Computed values

With DFT (PBE), we obtain for PtSi (space group P63mc) a DOS within ~0.2 eV of E<sub>F</sub> of 0.328 states/eV per atom and a mean Fermi speed of 9.257 10⁵ m/s. With SevenNet-0 (machine-learned potential), we obtain for RuCoAgAl (space group F-43m) a C<sub>11</sub> of 103.5 GPa, a C<sub>12</sub> of 131.6 GPa and a C<sub>44</sub> of 4.72 GPa. With MACE-MPA-0 (machine-learned potential), we obtain for Li2Zn2GaSb (space group R3m) a lowest zone-centre optic mode frequency (negative when imaginary) of -35.76 cm-1. Calculations on ReO3-type WO<sub>3</sub> with BLYP yield a lowest zone-centre optic mode frequency (negative when imaginary) of -284.3 cm-1. With GLLB-SC, we obtain for a 2D form of YInS<sub>2</sub>Cl<sub>2</sub> a conduction-band effective mass of 0.67 m_e. Measurements on unstrained WS2 (3R, R3m) find a smallest direct gap of 2.06 eV (77 K, A exciton transition energy, exciton binding not added). Calculations on rhombohedral WS<sub>2</sub> (uniaxial strain ε = +2% along [0001]) with HSE06@PBE yield a calculated smallest direct gap of 2.479 eV. With r2SCAN+rVV10, we obtain for a sheet of GeSb2SeTe3 (+1% uniaxial strain along a shortest lattice vector) (remark: doubtful) a CBM depth below vacuum of 5.3 eV. Calculations on Sr<sub>2</sub>HfZrO<sub>6</sub> (space group I4/m) with DFT (PBEsol) yield a calculated smallest direct gap of 3.809 eV. Calculations on GeSiC<sub>2</sub> (space group P-6m2) with DFT-LDA yield a volume per atom of 14 A^3/atom. Calculations on InGa<sub>3</sub>P<sub>4</sub> (space group Pm) with PBE+D3 yield a reciprocal of the direction-averaged inverse hole effective mass of 0.222 m_e. Calculations on rock-salt LuS (space group Fm-3m) with SevenNet-l3i5 (machine-learned potential) yield a Hill-averaged shear modulus G<sub>H</sub> of 29.74 GPa, a Hill Young's modulus E<sub>H</sub> of 81.08 GPa, a C<sub>11</sub> of 196.1 GPa, a C<sub>12</sub> of 49.92 GPa, a C<sub>44</sub> of 14.61 GPa and a polycrystalline Poisson's ratio ν (Hill average) of 0.363. With r2SCAN meta-GGA, we obtain for alpha-CsCl (space group Pm-3m) (-0.75% biaxial strain in the (111) plane) a total energy per atom referenced to zero strain of 0.596 meV per atom and a mean in-plane normal stress in the tension-positive convention of -0.257 GPa.